First-principles data

protonolysis reaction GeH2(OCH3)2(g) + CH3OH(g) → GeH(OCH3)3(g) + H2(g)
functional: CCSD(T)//ωB97X-D3(BJ)
ΔH of reaction at 298 K: -41.4 kJ/mol

protonolysis reaction SiBr2F2(g) + HF(g) → SiBrF3(g) + HBr(g)
functional: PBE0-D3(BJ)//ωB97X-D3(BJ)
ΔH of reaction at 298 K: -55.0 kJ/mol

protonolysis reaction SiCl4(g) + PH3(g) → PH2SiCl3(g) + HCl(g)
functional: PW6B95-D3(BJ)//ωB97X-D3(BJ)
ΔH of reaction at 298 K: 63.5 kJ/mol

gas-phase oxidative addition Rh(MeCp) + GeH4 → RhH(GeH3)(MeCp)
functional: CCSD(T)//ωB97X-D3(BJ)
remark: the same calculation in ωB97M-V missed its lab check on transition metals' reaction enthalpies; a species has a lower, rearranged form; a species has a lower isomer
ΔH of reaction at 298 K: -197.3 kJ/mol

protonolysis reaction SiHCl2OCH3(g) + CH3OH(g) → SiHCl(OCH3)2(g) + HCl(g)
functional: CCSD(T)//ωB97X-D3(BJ)
ΔH of reaction at 298 K: -20.5 kJ/mol

the gas-phase abstraction Rh(Me-amd)(CO)2 + CH3 → Rh(CH3NC(CH2)NCH3)(CO)2 + CH4, Me-amd: N,N'-dimethylacetamidinate
functional: ωB97M-V//ωB97X-D3(BJ)
remark: this method missed its lab check on transition metals' reaction enthalpies
ΔH of reaction at 298 K: -34.3 kJ/mol
ΔG_r at 1 bar and 100 °C: -30.4 kJ/mol
ΔG_r at 1 bar and 200 °C: -29.7 kJ/mol
ΔG_r at 1 bar and 300 °C: -28.9 kJ/mol
ΔG_r at 1 bar and 400 °C: -28.2 kJ/mol

ligand redistribution TiH3F(g) + SiH4(g) → TiH4(g) + SiH3F(g)
functional: CCSD(T)//ωB97X-D3(BJ)
remark: not checked against measurements
ΔH of reaction at 298 K: 121.7 kJ/mol

gas-phase insertion reaction of SiHCl with CuCl giving Cu(SiHCl2)
functional: r²SCAN-D4//ωB97X-D3(BJ)
remark: the same calculation in ωB97M-V missed its lab check on transition metals' reaction enthalpies
ΔH of reaction at 298 K: -254.1 kJ/mol

ligand exchange Hf(N(CH3)2)4(g) + SiH2I2(g) → Hf(N(CH3)2)3I(g) + SiH2IN(CH3)2(g)
functional: PBE0-D3(BJ)//ωB97X-D3(BJ)
remark: not checked against measurements
ΔH of reaction at 298 K: -104.2 kJ/mol

protonolysis reaction Mo(NH2)F5(g) + NH3(g) → Mo(NH2)2F4(g) + HF(g)
functional: ωB97M-V//ωB97X-D3(BJ)
remark: this method missed its lab check on transition metals' reaction enthalpies
ΔH of reaction at 298 K: 25.7 kJ/mol
ΔG_r at 1 bar and 100 °C: 30.6 kJ/mol
ΔG_r at 1 bar and 200 °C: 31.6 kJ/mol
ΔG_r at 1 bar and 300 °C: 32.5 kJ/mol
ΔG_r at 1 bar and 400 °C: 33.2 kJ/mol

ligand redistribution SiBr4(g) + GeH4(g) → SiHBr3(g) + GeH3Br(g)
functional: CCSD(T)//ωB97X-D3(BJ)
remark: not checked against measurements
ΔH of reaction at 298 K: 7.3 kJ/mol

protonolysis reaction W(OH)Cl5(g) + H2O(g) → W(OH)2Cl4(g) + HCl(g)
functional: ωB97M-V//ωB97X-D3(BJ)
remark: this method missed its lab check on transition metals' reaction enthalpies
ΔH of reaction at 298 K: -30.7 kJ/mol
ΔG_r at 1 bar and 100 °C: -26.0 kJ/mol
ΔG_r at 1 bar and 200 °C: -25.0 kJ/mol
ΔG_r at 1 bar and 300 °C: -24.2 kJ/mol
ΔG_r at 1 bar and 400 °C: -23.4 kJ/mol

the gas-phase ligand exchange ZrHCl3 + SiH4 → ZrH2Cl2 + SiH3Cl
functional: PBE0-D3(BJ)//ωB97X-D3(BJ)
remark: not checked against measurements
ΔH of reaction at 298 K: 126.5 kJ/mol

gas-phase insertion reaction of GeH2 with MoCl5 giving Mo(GeH2Cl)Cl4
functional: CCSD(T)//ωB97X-D3(BJ)
remark: the same calculation in ωB97M-V missed its lab check on transition metals' reaction enthalpies; the bond is only partly broken in the product
ΔH of reaction at 298 K: -224.3 kJ/mol

protonolysis reaction MoF5(g) + HCOOH(g) → Mo(HCOO)F4(g) + HF(g)
functional: CCSD(T)//ωB97X-D3(BJ)
remark: the same calculation in ωB97M-V missed its lab check on transition metals' reaction enthalpies
ΔH of reaction at 298 K: -36.1 kJ/mol

ligand redistribution TiH3Cl(g) + AlH3(g) → TiH4(g) + AlH2Cl(g)
functional: ωB97M-V//ωB97X-D3(BJ)
remark: not checked against measurements
ΔH of reaction at 298 K: 46.5 kJ/mol
ΔG_r at 1 bar and 100 °C: 47.1 kJ/mol
ΔG_r at 1 bar and 200 °C: 47.2 kJ/mol
ΔG_r at 1 bar and 300 °C: 47.4 kJ/mol
ΔG_r at 1 bar and 400 °C: 47.5 kJ/mol